Computed values

| crystal | system | theory | nearest-neighbour B_ads–Mo_surf distance [Å] | nearest-neighbour H_ads–Mo_surf distance [Å] | d<sub>max</sub>(B-H) within the adsorbate [Å] |
|---|---|---|---|---|---|
| BH<sub>2</sub> on Mo(110) at an initial Cp coverage of 2.3 nm⁻² | surface cell area 1.75 nm² | rev-vdW-DF2 | 2.15 | 2.11 | 1.25 |